* aqueous-phase hydrolysis of the Si-O linkage by water in the Si(OSiH3)F2-OSiH3 cluster representing SiO2, microsolvated with 1 extra H2O, in neat H2O, associative (via adduct): ωB97M-V/C-PCM//B3LYP-D4 (remark: this method missed its lab check) Gibbs free energy of the reactant complex relative to the separated reactants at 25 °C 20.2 kJ mol⁻¹, relative Gibbs energy of TS1 (Si-O formation, 25 °C, separated reactants taken as zero) 36.2 kJ mol⁻¹, G_rel of the 1st intermediate (adduct, T = 25 °C, referenced to separated reactants) 35.2 kJ mol⁻¹, free energy of the second transition state (2 hydrogen transfers) with respect to the isolated reactants at 25 °C 78.2 kJ mol⁻¹, ΔG of the second intermediate vs. separated reactants (adduct, 25 °C) 46.7 kJ mol⁻¹, Gibbs free energy of TS3 (Si-O bond cleavage) relative to the separated reactants at 25 °C 45.3 kJ mol⁻¹